Simulation summary

Fr3CuAg2P2 [C2/m] by PBEsol → hole eff. mass (directional harmonic avg.) 0.832 m₀, G_Hill 7.91 GPa, Young's modulus (Voigt–Reuss–Hill average) 21.33 GPa, Poisson's ratio νH in the Hill approximation 0.349, speed of sound (longitudinal, polycrystalline) 2.230 km s⁻¹